Formula & Space group & Case & Method & Remark & Conduction-band effective mass [m_0] \\
\hline
Cs$_{3}$BrCl$_{2}$ & Cmcm & - & DFT (PBEsol) & - & 0.39 \\
YAlWS$_{6}$ & P312 & - & LMBJ & - & 0.38 \\
CaBeSbH & P3m1 & - & PBEsol+D3(BJ) & - & 0.49 \\
NaVOBr3Cl & P1 & - & rVV10 & doubtful & 1.45 \\
LiIn$_{2}$BiI$_{6}$ & R3 & - & DFT (PBEsol) & doubtful & 0.68 \\
ScZn$_{2}$SbS$_{6}$ & R3 & - & AM05 & - & 0.57 \\
InGaB$_{2}$N$_{4}$ & I$\bar{4}$2m & - & r2SCAN+D3(BJ) & - & 0.28 \\
HfTiZrNi$_{4}$Sb$_{4}$ & I$\bar{4}$ & - & r2SCAN+rVV10 & - & 0.89 \\
Cd$_{3}$Zn$_{3}$SeTe$_{5}$ & P3m1 & - & DFT (r2SCAN) & - & 0.13 \\
Ca3CdO4 & Pm-3m & - & DFT (r2SCAN) & - & 0.27 \\
RbKSe & P4/nmm & - & AM05 & - & 0.28 \\
Al2SiTe & I-42d & - & DFT (r2SCAN) & doubtful & 0.34 \\
In4TeSe2S & Pm & - & HSE06+D3(BJ) & - & 0.15 \\
Sn4GeTe5 & I4 & - & DFT (r2SCAN) & - & 0.19 \\
Mg2HfS3O & Cm & - & DFT (r2SCAN) & doubtful & 1.82 \\
ordered Mo$_{0.5}$W$_{0.5}$Te$_{2}$ & P$\bar{6}$m2 & (1+1) SL & DFT-LDA & - & 0.77 \\